* transition state of the gas-phase abstraction Nb(N(CH3)2)5 + H → Nb(CH3NCH2)(N(CH3)2)4 + H2, doublet path: ωB97X-D3(BJ) C-H distance (breaking bond) 1.24 Å, C-H Mayer bond order (breaking bond) 0.66, H-H distance (forming bond) 1.11 Å, H-H Mayer bond order (forming bond) 0.28